Calculations on LaPtP (I41md) with r²SCAN yield a N(EF) including spin-orbit coupling of 0.41 per eV per atom and a binding energy per atom relative to free atoms (SOC included) of 5.66 eV per atom. Calculations on Ba2AgSn6 (P-3m1) with r²SCAN yield a N(EF) including spin-orbit coupling of 0.40 per eV per atom. Calculations on Y2Au3Ga (Pmm2) with r²SCAN yield a N(EF) including spin-orbit coupling of 0.43 per eV per atom. With r²SCAN, we obtain for AuCrSnSe3 (Cmcm) a N(EF) including spin-orbit coupling of 0.24 per eV per atom. Calculations on Ca4IrGa (C2/c) with r²SCAN yield a N(EF) including spin-orbit coupling of 0.37 per eV per atom. With r²SCAN, we obtain for Ba8RhAg2Au (P2/m) a N(EF) including spin-orbit coupling of 0.67 per eV per atom. With r²SCAN, we obtain for Mg8Pd2Sn (C2/m) a N(EF) including spin-orbit coupling of 0.32 per eV per atom. With r²SCAN, we obtain for BaPtIn2Sn (I4mm) a N(EF) including spin-orbit coupling of 0.43 per eV per atom. With r²SCAN, we obtain for YPtZn (Cmcm) a N(EF) including spin-orbit coupling of 0.47 per eV per atom and a binding energy per atom relative to free atoms (SOC included) of 4.57 eV per atom. Calculations on SrAu4Bi (F-43m) with r²SCAN yield a N(EF) including spin-orbit coupling of 0.48 per eV per atom. Calculations on La3Ir2B2N3 (I4/mmm) with r²SCAN yield a N(EF) including spin-orbit coupling of 0.22 per eV per atom and a binding energy per atom relative to free atoms (SOC included) of 6.41 eV per atom. With r²SCAN, we obtain for Ti10Sn6Si (P-31m) a N(EF) including spin-orbit coupling of 0.67 per eV per atom.